First-principles data

r²SCAN run on amorphous InGaZnO₄ quenched at 270 K/ps, O atom (bonded to 4 In; 3.27 Å from the defect) at an O vacancy (charge 0; the missing O was bonded to 2 In and 2 Zn; nearest metals In at 1.4 Å, Zn at 2.0 Å, Zn at 2.0 Å, Zn at 3.3 Å and Ga at 3.3 Å) (remark: not checked against measurements; a learned potential made the glass; the structure isn't a minimum in HSE06; includes a lasting rearrangement of the glass; with the core hole its sign may differ) finished: initial-state O 1s core-level binding energy shift relative to the O average in the defect-free film = 0.21 eV, initial-state O 1s core-level binding energy shift relative to the same atom in the defect-free structure = 0.08 eV